GGA-PBEsol predicts that YPtMn (space group Pmma) (remark: not the ground state) has a polycrystalline longitudinal elastic wave velocity v_l of 4.141 km/s, a transverse elastic wave velocity in the polycrystal of 2.051 km/s and a Debye temperature (elastic) of 257.6 K.
GGA-PBEsol gives ordered GeTe0.75Se0.25 (space group Pm-3m) a polycrystalline longitudinal elastic wave velocity v_l of 4.333 km/s, a transverse elastic wave velocity in the polycrystal of 2.707 km/s and a Debye temperature (elastic) of 304.7 K.
r²SCAN predicts that ordered Sn0.5Ge0.5 (space group F-43m) has a polycrystalline longitudinal elastic wave velocity v_l of 4.316 km/s, a transverse elastic wave velocity in the polycrystal of 2.560 km/s and a Debye temperature (elastic) of 275.4 K.
GGA-PBEsol gives SrB2O4 (space group Cccm) a polycrystalline longitudinal elastic wave velocity v_l of 6.773 km/s, a transverse elastic wave velocity in the polycrystal of 3.820 km/s and a Debye temperature (elastic) of 574.4 K.
GGA-PBEsol predicts that Co2Pd2Cu (space group I4mm) has a polycrystalline longitudinal elastic wave velocity v_l of 5.403 km/s, a transverse elastic wave velocity in the polycrystal of 2.723 km/s and a Debye temperature (elastic) of 393.1 K.
optB88-vdW predicts that PdP2 (space group Pa-3) has a polycrystalline longitudinal elastic wave velocity v_l of 6.641 km/s, a transverse elastic wave velocity in the polycrystal of 3.933 km/s and a Debye temperature (elastic) of 511.6 K.
SevenNet-0 (machine-learned potential) predicts that Be3HgTe4 (space group P-43m) has a polycrystalline longitudinal elastic wave velocity v_l of 3.546 km/s, a transverse elastic wave velocity in the polycrystal of 1.732 km/s and a Debye temperature (elastic) of 196.7 K.
GGA-PBEsol predicts that MoCo2Pt (space group P4/mmm) has a polycrystalline longitudinal elastic wave velocity v_l of 5.942 km/s, a transverse elastic wave velocity in the polycrystal of 3.226 km/s and a Debye temperature (elastic) of 462.4 K.
SevenNet-l3i5 (machine-learned potential) predicts that CsLi3Ta4O12 (space group Im-3) has a polycrystalline longitudinal elastic wave velocity v_l of 5.696 km/s, a transverse elastic wave velocity in the polycrystal of 3.596 km/s and a Debye temperature (elastic) of 516.5 K.
PET-OMat-S (machine-learned potential) gives MoZn6 (space group Fm-3m) a polycrystalline longitudinal elastic wave velocity v_l of 4.779 km/s, a transverse elastic wave velocity in the polycrystal of 2.754 km/s and a Debye temperature (elastic) of 358.2 K.
GGA-PBEsol gives Na4IrS4 (space group C2/m) (remark: not the ground state) a polycrystalline longitudinal elastic wave velocity v_l of 3.329 km/s, a transverse elastic wave velocity in the polycrystal of 1.658 km/s and a Debye temperature (elastic) of 199.0 K.
PET-OMat-S (machine-learned potential) predicts that InGaB2P4 (space group C2) (ordered, space group C2) has a polycrystalline longitudinal elastic wave velocity v_l of 6.615 km/s, a transverse elastic wave velocity in the polycrystal of 3.799 km/s and a Debye temperature (elastic) of 488.7 K.
PET-OMat-S (machine-learned potential) predicts that ZrCo2Al (space group Fm-3m) has a polycrystalline longitudinal elastic wave velocity v_l of 6.037 km/s, a transverse elastic wave velocity in the polycrystal of 3.285 km/s and a Debye temperature (elastic) of 453.5 K.
r²SCAN predicts that ZrPdGe (space group P-6m2) has a polycrystalline longitudinal elastic wave velocity v_l of 5.266 km/s, a transverse elastic wave velocity in the polycrystal of 2.761 km/s and a Debye temperature (elastic) of 356.0 K.
PET-OMat-S (machine-learned potential) gives AgTlVF6 (space group F-43m) a polycrystalline longitudinal elastic wave velocity v_l of 3.099 km/s, a transverse elastic wave velocity in the polycrystal of 1.288 km/s and a Debye temperature (elastic) of 164.8 K.
SevenNet-l3i5 (machine-learned potential) predicts that Ti2CrRu (space group Fm-3m) has a polycrystalline longitudinal elastic wave velocity v_l of 5.885 km/s, a transverse elastic wave velocity in the polycrystal of 2.446 km/s and a Debye temperature (elastic) of 338.0 K.
r²SCAN gives Fe2Pt2PdMn2Ni (space group C2/m) a polycrystalline longitudinal elastic wave velocity v_l of 4.845 km/s, a transverse elastic wave velocity in the polycrystal of 2.474 km/s and a Debye temperature (elastic) of 343.0 K.
GFN1-xTB (tight binding) predicts that HfPt7 (space group Fm-3m) has a polycrystalline longitudinal elastic wave velocity v_l of 3.101 km/s, a transverse elastic wave velocity in the polycrystal of 0.911 km/s and a Debye temperature (elastic) of 117.3 K.
MACE-MPA-0 (machine-learned potential) predicts that Sc3InO (space group Pm-3m) has a polycrystalline longitudinal elastic wave velocity v_l of 5.947 km/s, a transverse elastic wave velocity in the polycrystal of 3.513 km/s and a Debye temperature (elastic) of 442.5 K.
PET-MAD-S 1.6 (machine-learned potential) predicts that Ba2GaVO6 (space group Fm-3m) has a polycrystalline longitudinal elastic wave velocity v_l of 6.817 km/s, a transverse elastic wave velocity in the polycrystal of 3.961 km/s and a Debye temperature (elastic) of 566.9 K.
PET-MAD-S 1.6 (machine-learned potential) gives KHgH3 (space group Pm-3m) a polycrystalline longitudinal elastic wave velocity v_l of 3.615 km/s, a transverse elastic wave velocity in the polycrystal of 1.947 km/s and a Debye temperature (elastic) of 273.1 K.
PET-OMat-S (machine-learned potential) gives RuZn7 (space group Fm-3m) a polycrystalline longitudinal elastic wave velocity v_l of 4.396 km/s, a transverse elastic wave velocity in the polycrystal of 2.270 km/s and a Debye temperature (elastic) of 311.0 K.
MACE-MPA-0 (machine-learned potential) predicts that Ba2CoMoO6 (space group Fm-3m) has a polycrystalline longitudinal elastic wave velocity v_l of 4.916 km/s, a transverse elastic wave velocity in the polycrystal of 2.209 km/s and a Debye temperature (elastic) of 307.7 K.
SevenNet-0 (machine-learned potential) gives BaSnS3 (space group Pm-3m) (P = 12 GPa) a polycrystalline longitudinal elastic wave velocity v_l of 5.834 km/s, a transverse elastic wave velocity in the polycrystal of 2.962 km/s and a Debye temperature (elastic) of 349.2 K.